Simulation summary

Task: estimate the HSE06 result for Co2Ni5RuGe2Si6 in P1 (remark: doubtful: it includes the strain energy of another functional's geometry).
Answer: energy of mixing from CoNi3GeSi3 and CoRu3GeSi3 in the R3 structure -7.207 meV/atom